DFT results

Q: What does hybrid DFT (HSE06) give for Y,Nb-codoped polar orthorhombic ZrO2 (Pca2₁) with 3.12% Y and 3.12% Nb on the cation sites (stress-free, one quasi-random Zr30YNbO64 cell, single domain, axis 1 the long one and 3 along the polarization as counted from fluorite) (remark: not checked against measurements)?
A: The second-order elastic constant C44 is 88 GPa, the second-order elastic constant C55 is 80 GPa and the second-order elastic constant C66 is 119 GPa.

Task: estimate the PW6B95-D3(BJ)//ωB97X-D3(BJ) result for the gas-phase ligand exchange Ru(Me-amd)2(CO)2 + Si2H6 → RuH(Me-amd)(CO)2 + CH3NC(CH3)N(CH3)SiH2SiH3 (Me-amd: N,N'-dimethylacetamidinate) (remark: not checked against measurements).
Answer: singlet TS enthalpy at 298 K with respect to the isolated reactants (step 1 of 2) 55.3 kJ/mol

Task: estimate the scalar-relativistic r2SCAN result for a pair of neutral Ne and Al atoms in vacuum (lowest electronic state found).
Answer: E(next) − E(lowest) for the electron configurations found at R = 0.1 Å 0.75 eV, E(next) − E(lowest) for the electron configurations found at R = 0.6 Å 0.46 eV, E(next) − E(lowest) for the electron configurations found at R = 0.7 Å 0.10 eV, E(next) − E(lowest) for the electron configurations found at R = 2.2 Å 0.85 eV, E(next) − E(lowest) for the electron configurations found at R = 2.4 Å 0.60 eV and E(next) − E(lowest) for the electron configurations found at R = 2.6 Å 0.42 eV

Q: What does r2SCAN+rVV10 give for an unsupported (011) nanosheet comprising 8 cationic layers of orthorhombic Pca21-ZrO2 (polar axis c, with 1 × (NH2⁻ added on the positive face and H⁺ added on the negative face) per 38 Å² cell) (remark: not checked against measurements)?
A: The bulk-referenced out-of-plane strain between cation planes 7 and 8 (labeled from the face with positive bound polarization charge) is -9.8 %.

Q: What does HSE06 ΔSCF on r2SCAN geometries give for an O atom (neighbours Zn at 1.92 Å (which has 4 O), Zn at 2.03 Å (4 O), In at 2.09 Å (6 O), In at 2.28 Å (6 O); 1.77 Å from the defect) at an O vacancy (charge +2; the missing O was bonded to 1 In, 1 Ga and 2 Zn; nearest metals Zn at 1.6 Å, In at 2.3 Å, Zn at 2.3 Å, Ga at 2.7 Å and In at 3.4 Å) in amorphous InGaZnO4 (cooled at 270 K/ps) (remark: not checked against measurements; a learned potential made the glass; without the cell's charged background, about 0.2 eV higher per unit of positive charge)?
A: The XPS chemical shift ΔE_b of the O 1s level relative to its mean in the defect-free film is 0.36 eV.

Q: What does PBE0-D3(BJ)//ωB97X-D3(BJ) give for the gas-phase dissociative ionization e⁻ + AsH(tBu) → As(tBu) + H⁺ + 2 e⁻ (remark: not checked against measurements)?
A: The thermochemical reaction threshold ΔE(0 K) is 16.49 eV.

Task: estimate the ωB97M-V//PBE0-D3(BJ) result for the gas-phase reaction ReO3(OtBu) → ReO3(OH) + Me2C=CH2 (remark: not checked against measurements).
Answer: enthalpy change of the reaction at 298 K 87.0 kJ/mol, ΔG (298 K, 1 bar) 33 kJ/mol, ΔG (500 K, 1 bar) -6 kJ/mol and ΔG (700 K, 1 bar) -44 kJ/mol

Task: estimate the DFT (PBEsol) result for charge-compensated Gd/Ti co-doped polar orthorhombic Hf0.5Zr0.5O2 (Pca2_1) with Gd on 6.25% and Ti on 3.12% of cation sites and vacancies on 1.56% of O sites (stress-free, one quasi-random Zr15Hf14Gd2TiO63 cell) (remark: not checked against measurements).
Answer: a lattice parameter 5.243 Å, b-axis length 5.062 Å and unit-cell parameter c 5.086 Å

Q: What does r2SCAN+rVV10 give for Nb(NMe2)5 adsorbed on bare Cu(111) (coverage 0.67 per nm², intact) (remark: this method missed its lab check)?
A: The ΔE_ads (negative means binding) is -1.24 eV.

Q: What does rev-vdW-DF2 give for Au adsorbed on free-standing monolayer 1T-SnSe2 (remark: not checked against measurements)?
A: The uncharged-defect formation energy (μ_Au from bulk fcc Au) is 0.80 eV.

Task: estimate the r2SCAN with HSE06 band edges result for the Ti interstitial in FeSi-type ruthenium monosilicide (remark: a lower state may be missing; a further charge may be stable; this method missed its lab check).
Answer: lower limit of the stable charge states 0.00 e

Q: What does HSE06+rVV10 on r2SCAN+rVV10 geometries give for isolated Cu atom on a suspended pristine InSe monolayer (where it lands, in a periodic sheet of 64 atoms) (remark: the spin state depends on the k-mesh)?
A: The HOMO energy relative to the vacuum level on the atom's side is -4.30 eV and the LUMO energy relative to the vacuum level on the atom's side is -4.14 eV.

Task: estimate the harmonic transition-state theory on RPBE//rev-vdW-DF2 result for the reaction Ir(CH2CHCH2)(CO)3* + O* → Ir(CO)3* + CH2CH(CH2)O* on Ir(111) (remark: the saddle is only one stage's, and another may be higher; the barrier may be far too high, as the path may not begin at the reactant's lowest pose; DFT didn't follow the whole path).
Answer: log10 of the reverse rate coefficient in s⁻¹ per surface site at 300 °C, for unit coverages of the reacting species -14.2

Task: estimate the rev-vdW-DF2 result for CH3CH2CH2 on Si-terminated CoSi2(111).
Answer: shortest C-Si distance (adsorbate C, surface Si) 1.92 Å and internal C-C bond length of the adsorbate 1.53 Å

Q: What does hybrid DFT (HSE06) give for wurtzite GaN with Mg on 4.17% of the cation sites and Sn on 4.17% of the cation sites (stress-free, one quasi-random Ga44Mg2Sn2N48 cell) (remark: not checked against measurements)?
A: The kt2 (electromechanical coupling) is 2.0 %.

Q: What does ωB97M-V//r2SCAN+rVV10 give for SiH2(NMe2)2 adsorbed on Si(100)-(2×1), with one H on each dimer atom (coverage 0.85 per nm², intact) (remark: not checked against measurements)?
A: The ΔE_ads (negative means binding) is -0.65 eV.